Calculated properties

Cs3MnBr5 in I4/mcm, No. 140 | r2SCAN+U (remark: the magnetic order is undecided) | largest atomic moment 4.41 μB | magnetisation 0.16 T | lead of parallel spins over the best other order 0.0 meV per magnetic atom
Ti5VIr2 in P-4m2 | r2SCAN | largest atomic moment 0.73 μB | magnetisation 0.00 T | size of the spin polarisation at Fermi level 0.0 %
V2SbI in P-6m2 | r2SCAN | largest atomic moment 2.49 μB | magnetisation 0.00 T | lead of parallel spins over the best other order -201 meV per magnetic atom
Gd4C2NF in R-3m, No. 166 | r2SCAN (remark: the magnetic order is undecided) | largest atomic moment 6.94 μB | magnetisation 2.44 T | size of the spin polarisation at Fermi level 100 % | lead of parallel spins over the best other order 0.0 meV per magnetic atom